Simulation summary

zircon-type ScVO4 (#141), neutral Sc vacancy (Vac_Sc), Sc-rich regime
functional: DFT-r2SCAN
formation energy E_f: 14.76 eV